Calculated properties

With LDA, we obtain for Br6 Ir1 Zn1 [P3] (remark: doubtful: it includes the strain energy of another functional's geometry) an energy relative to the R-3 ordering of 17.48 meV per atom.